Calculated properties

| Formula | Symmetry | Case | Method | Remark | Calculated largest E_g near the Fermi energy [eV] | Calculated energy of the lowest unoccupied state relative to the highest occupied state [eV] | expt. |
|---|---|---|---|---|---|---|---|
| orthorhombic V2O5 | Pmmn, orthorhombic | P-on-O substitution (P(O)) (2-fold site), with 5% phosphorus | HSE06 | doubtful | 0.544 | 0.544 | V2O5 (Pmmn): band gap = 2.17 eV (n-type, bulk oxide) |
| Sc2S3 | Fddd | In substituting for Sc (site 2 of 2), 1 in 16 | r2SCAN+D3(BJ)-ATM | - | 1.345 | 1.345 | undoped Sc2S3 (Fddd): band gap = 2.78 eV |
| Ga8P3As5 | Cm, monoclinic | Se-on-P substitution (Se(P)) (site 3 of 3), 1 of 6 replaced | PBEsol | - | 0.581 | 0.000 | - |
| In5Ga3TeSe7 | Pm | As substituting for Se (site 1 of 7), 3.57% As | r2SCAN+D3(BJ) | - | 0.672 | 0.000 | - |